r²SCAN run on TaWSe4 (Pmma), neutral W vacancy, 24-atom host supercell, chemical potentials taken from the elemental phases (remark: doubtful: it includes the strain energy of another functional's geometry) finished: E_f = 3.39 eV
N12 run on SrPtNiGa2 (P4/nmm), neutral Sr self-interstitial, 30-atom host supercell, chemical potentials taken from the elemental phases (remark: doubtful: it includes the strain energy of another functional's geometry) finished: E_f = 3.06 eV
mBEEF run on LiTi3O6 (R3), neutral Ti vacancy (site 2 of 3), 40-atom cell, from the pure elements (remark: doubtful: it includes the strain energy of another functional's geometry) finished: E_f = 2.25 eV
MACE-MPA-0 (machine-learned potential) run on La4Zr3O12 (R-3), neutral O vacancy (3-fold site), 38-atom host supercell, chemical potentials taken from the elemental phases finished: E_f = 6.22 eV
r2SCAN+SOC run on Sc3Zr3FeBi2 (P-62m), neutral Sc vacancy, 27-atom cell, from the pure elements (remark: doubtful: it includes the strain energy of another functional's geometry) finished: E_f = 1.73 eV
MACE-MPA-0 (machine-learned potential) run on Ni5GaSe8 (I-4m2), neutral Ni vacancy (6-fold site), 28-atom host supercell, chemical potentials taken from the elemental phases finished: E_f = 1.32 eV
LDA run on CoNiW2P4 (P-3m1), neutral Ni-on-Co antisite, 32-atom host supercell, chemical potentials taken from the elemental phases (remark: doubtful: it includes the strain energy of another functional's geometry) finished: E_f = 0.28 eV
r2SCAN-L run on LiCaN (P42/mmc), neutral H at an interstitial site, 24-atom host supercell, chemical potentials taken from the elemental phases (remark: doubtful: it includes the strain energy of another functional's geometry) finished: E_f = 0.12 eV
vdW-DF2 run on TaMoIr2 (P4/mmm), neutral Ir vacancy, 32-atom cell, from the pure elements finished: E_f = 2.95 eV
PBEsol run on ScTiN (Pnma), neutral Sc-on-Ti antisite, 24-atom host supercell, chemical potentials taken from the elemental phases finished: E_f = 0.16 eV
r²SCAN run on GaAlAs2 (P1), neutral Ga self-interstitial, 24-atom host supercell, chemical potentials taken from the elemental phases (remark: doubtful) finished: E_f = 3.29 eV
PET-OMat-S (machine-learned potential) run on HfNb2VN4 (P3m1), neutral Nb-on-vanadium antisite, 32-atom host supercell, chemical potentials taken from the elemental phases finished: E_f = -0.25 eV
PET-OMat-S (machine-learned potential) run on MoPt12In3 (P4/mmm), neutral Pt vacancy (site 2 of 5), 32-atom cell, from the pure elements finished: E_f = 1.19 eV
r²SCAN run on LaNb2Ni9 (C2/m), neutral Ni vacancy (10-fold site), 36-atom host supercell, chemical potentials taken from the elemental phases finished: E_f = 1.86 eV
r²SCAN run on In3Ga3As2Sb4 (P3m1), neutral In vacancy (site 1 of 3), 36-atom host supercell, chemical potentials taken from the elemental phases finished: E_f = 1.97 eV
BLYP run on MgMoF6 (R-3), neutral Mg-on-Mo antisite, 32-atom host supercell, chemical potentials taken from the elemental phases finished: E_f = -1.19 eV
r²SCAN run on HfWRuC (P-6m2), neutral H interstitial, 32-atom cell, from the pure elements finished: E_f = -0.46 eV
HSE06 run on MoSn3S4Te4 (Cm), neutral Mo-on-Te antisite (3-fold site), 24-atom host supercell, chemical potentials taken from the elemental phases (remark: doubtful: it includes the strain energy of another functional's geometry) finished: E_f = 1.38 eV
LDA run on Na2TlInS4 (P2/m), neutral Na vacancy (site 2 of 2), 32-atom host supercell, chemical potentials taken from the elemental phases (remark: doubtful: it includes the strain energy of another functional's geometry) finished: E_f = 3.27 eV
r²SCAN run on In3AlP3Sb (Pm), neutral Al-on-In antisite (next to 4 P), 32-atom cell, from the pure elements finished: E_f = -0.26 eV
HSE06 run on MgLa2Ni3Sb4 (P-4m2), neutral La vacancy, 30-atom host supercell, chemical potentials taken from the elemental phases (remark: doubtful: it includes the strain energy of another functional's geometry) finished: E_f = 3.82 eV
r²SCAN run on Hf3RhCoCuAl3 (P-6), neutral Al-on-Hf antisite, 27-atom host supercell, chemical potentials taken from the elemental phases finished: E_f = 1.05 eV
MACE-MPA-0+D3(BJ) (machine-learned potential) run on CuAsO2, neutral Cu vacancy in a sheet, 32-atom host supercell, chemical potentials taken from the elemental phases finished: E_f = -0.13 eV
HSE06 run on Ca5P3H (P63/mcm), neutral Ca vacancy (5-fold site), 36-atom host supercell, chemical potentials taken from the elemental phases (remark: doubtful: it includes the strain energy of another functional's geometry) finished: E_f = 4.12 eV